DFT results

## transition structure for RhH₂F(CO)₃ formation from RhH(CO)₃ and HF by gas-phase oxidative addition, reaction path with 2S+1 = 1
ωB97X-D3(BJ) results
unsigned imaginary frequency νi: 1163 cm^-1
Hirshfeld partial charge summed over the first reactant's atoms: 0.31 e

## gas-phase protolysis transition state [RhCl₃···CH₃C(O)OH]‡ leading to Rh(CH₃C(O)O)Cl₂ + HCl, reaction path with 2S+1 = 1
ωB97X-D3(BJ) results
unsigned imaginary frequency νi: 366 cm^-1
Hirshfeld partial charge summed over the first reactant's atoms: -0.04 e

## transition state for the gas-phase abstraction reaction Si(CH₃)₄ + H → Si(CH₂)(CH₃)₃ + H₂, on the doublet potential energy surface
ωB97X-D3(BJ) results
unsigned imaginary frequency νi: 1423 cm^-1
Hirshfeld partial charge summed over the first reactant's atoms: 0.03 e
sum of atomic spin populations over the first reactant: 0.60

## transition state of the gas-phase protolysis Ni(CH2CHCH2)Cp + CH3CH2OH → Ni(CH3CH2O)Cp + CH3CHCH2, reaction path with 2S+1 = 1
ωB97X-D3(BJ) results
remark: spin-contaminated
unsigned imaginary frequency νi: 1435 cm^-1
Hirshfeld partial charge summed over the first reactant's atoms: 0.04 e
magnitude of the fragment spin population of reactant 1: 0.02

## gas-phase insertion transition state [SiCl(CH₃)₃···SiF₂]‡ leading to CH₃Si(CH₃)₂SiClF₂, reaction path with 2S+1 = 1
ωB97X-D3(BJ) results
unsigned imaginary frequency νi: 249 cm^-1
Hirshfeld partial charge summed over the first reactant's atoms: 0.10 e

## transition state of the gas-phase protolysis Ru(Me-amd)2(CO)2 + (CH3)3CNH2 → Ru((CH3)3CNH)(Me-amd)(CO)2 + HMe-amd, singlet path; HMe-amd: N,N'-dimethylacetamidine, Me-amd: N,N'-dimethylacetamidinate
ωB97X-D3(BJ) results
unsigned imaginary frequency νi: 552 cm^-1
Hirshfeld partial charge summed over the first reactant's atoms: 0.09 e

## transition state for the gas-phase silylation reaction BBr₃ + SiH₂Cl₂ → BBr₂SiHCl₂ + HBr, reaction path with 2S+1 = 1
ωB97X-D3(BJ) results
unsigned imaginary frequency νi: 673 cm^-1
r(B–H) for the extra bond linking the two reactants: 1.45 angstrom
Mayer bond order (MBO) of the additional B–H bond linking the reactants: 0.23
Hirshfeld partial charge summed over the first reactant's atoms: -0.10 e

## transition state of the gas-phase reaction Ru(C2H5)Cp(CO)2 + Si(OH)(OSiH3)3 → Ru(C2H5)(OH)(CO)2 + Si(OSiH3)3(cyclo[CHCHCHCHCH]), singlet path, step 1 of 2; second reactant: a molecular model of a lone silanol; surface modeled: silica
ωB97X-D3(BJ) results
remark: another of the model's groups binds in the highest saddle, which may lie too low
unsigned imaginary frequency νi: 177 cm^-1
Hirshfeld partial charge summed over the first reactant's atoms: 0.14 e

## the transition state of the gas-phase protolysis GeH2F2 + HF → GeHF3 + H2, singlet path
ωB97X-D3(BJ) results
unsigned imaginary frequency νi: 1149 cm^-1
r(Ge–H) for the extra bond linking the two reactants: 1.86 angstrom
Mayer bond order (MBO) of the additional Ge–H bond linking the reactants: 0.19
Hirshfeld partial charge summed over the first reactant's atoms: 0.10 e

## saddle point for the gas-phase SiH₂I₂ + CH₃SH → SiH₂ISCH₃ + HI protonolysis reaction, reaction path with 2S+1 = 1
ωB97X-D3(BJ) results
unsigned imaginary frequency νi: 200 cm^-1
Hirshfeld partial charge summed over the first reactant's atoms: -0.35 e

## the transition state of the gas-phase insertion NiCl2 + SiF2 → Ni(SiClF2)Cl, singlet path
ωB97X-D3(BJ) results
remark: spin-contaminated
unsigned imaginary frequency νi: 268 cm^-1
r(Ni–F) for the extra bond linking the two reactants: 2.10 angstrom
Mayer bond order (MBO) of the additional Ni–F bond linking the reactants: 0.25
Hirshfeld partial charge summed over the first reactant's atoms: 0.01 e
magnitude of the fragment spin population of reactant 1: 0.13

## abstraction saddle point of the gas-phase reaction RhCl₃ + GeH₃ → RhCl₂ + GeH₃Cl, doublet (S = 1/2) path, step 1 of 2
ωB97X-D3(BJ) results
unsigned imaginary frequency νi: 98 cm^-1
r(Rh–Ge) for the extra bond linking the two reactants: 2.66 angstrom
Mayer bond order (MBO) of the additional Rh–Ge bond linking the reactants: 0.35
Hirshfeld partial charge summed over the first reactant's atoms: -0.20 e
sum of atomic spin populations over the first reactant: 1.01

## the transition state of the gas-phase protolysis Ti(N(CH3)2)2Cl2 + CH3OH → Ti(N(CH3)2)(CH3O)Cl2 + HN(CH3)2, singlet path
ωB97X-D3(BJ) results
unsigned imaginary frequency νi: 832 cm^-1
Hirshfeld partial charge summed over the first reactant's atoms: -0.02 e

## transition state for the gas-phase ligand-exchange reaction HfH₂(CH₃O)₂ + AlH₃ → HfH₃(CH₃O) + AlH₂(CH₃O), reaction path with 2S+1 = 1
ωB97X-D3(BJ) results
unsigned imaginary frequency νi: 299 cm^-1
r(Hf–Al) for the extra bond linking the two reactants: 2.82 angstrom
Mayer bond order (MBO) of the additional Hf–Al bond linking the reactants: 0.31
r(H–Al) for the extra bond linking the two reactants: 1.67 angstrom
Mayer bond order (MBO) of the additional H–Al bond linking the reactants: 0.60
Hirshfeld partial charge summed over the first reactant's atoms: 0.14 e

## transition state of the gas-phase ligand exchange SiH2(CH3)(N(CH3)2) + AlH3 → SiH3N(CH3)2 + AlH2(CH3), reaction path with 2S+1 = 1
ωB97X-D3(BJ) results
unsigned imaginary frequency νi: 185 cm^-1
r(Si–Al) for the extra bond linking the two reactants: 2.61 angstrom
Mayer bond order (MBO) of the additional Si–Al bond linking the reactants: 0.29
Hirshfeld partial charge summed over the first reactant's atoms: 0.06 e

## the transition state of the gas-phase protolysis Rh(NH2)F5 + NH3 → Rh(NH2)2F4 + HF, doublet path
ωB97X-D3(BJ) results
unsigned imaginary frequency νi: 325 cm^-1
Hirshfeld partial charge summed over the first reactant's atoms: -0.23 e
sum of atomic spin populations over the first reactant: 1.01

## transition state of the gas-phase ligand exchange Co(Me-amd)2 + Al(CH3)3 → Co(Me-amd)(CH3) + Al(Me-amd)(CH3)2, quartet path, step 2 of 2; Me-amd: N,N'-dimethylacetamidinate
ωB97X-D3(BJ) results
unsigned imaginary frequency νi: 78 cm^-1
Hirshfeld partial charge summed over the first reactant's atoms: 0.20 e
sum of atomic spin populations over the first reactant: 2.88

## the transition state of the gas-phase silylation Mo(N(CH3)2)4 + Si2H6 → Mo(N(CH3)2)3(SiH3) + SiH3N(CH3)2, triplet path
ωB97X-V results
unsigned imaginary frequency νi: 302 cm^-1
r(Mo–Si) for the extra bond linking the two reactants: 3.16 angstrom
Mayer bond order (MBO) of the additional Mo–Si bond linking the reactants: 0.17
Hirshfeld partial charge summed over the first reactant's atoms: 0.26 e
sum of atomic spin populations over the first reactant: 1.93

## the transition state of the gas-phase protolysis Rh(EtCp)(CO)2 + CH3OH → Rh(CH3O)(CO)2 + EtCpH, singlet path; EtCpH: 1-ethylcyclopentadiene
ωB97X-D3(BJ) results
unsigned imaginary frequency νi: 845 cm^-1
Hirshfeld partial charge summed over the first reactant's atoms: 0.12 e

## transition state of the gas-phase abstraction Pt(CH3)2(cod) + Br → Pt(cyclo[CH2CH2CHCHCH2CHCHCH])(CH3)2 + HBr, doublet path; cod: 1,5-cyclooctadiene
ωB97X-D3(BJ) results
unsigned imaginary frequency νi: 902 cm^-1
Hirshfeld partial charge summed over the first reactant's atoms: 0.21 e
sum of atomic spin populations over the first reactant: 0.70

## saddle point for the gas-phase SiHF₂CH₃ + HF → SiHF₃ + CH₄ protonolysis reaction, reaction path with 2S+1 = 1
ωB97X-D3(BJ) results
unsigned imaginary frequency νi: 972 cm^-1
r(Si–H) for the extra bond linking the two reactants: 1.79 angstrom
Mayer bond order (MBO) of the additional Si–H bond linking the reactants: 0.15
Hirshfeld partial charge summed over the first reactant's atoms: 0.07 e

## TS for the gas-phase reaction VOCl₃ + CH₃CH(CH₃)OH → VO(CH₃CH(CH₃)O)Cl₂ + HCl, a protolysis, reaction path with 2S+1 = 1
ωB97X-D3(BJ) results
unsigned imaginary frequency νi: 797 cm^-1
Hirshfeld partial charge summed over the first reactant's atoms: -0.12 e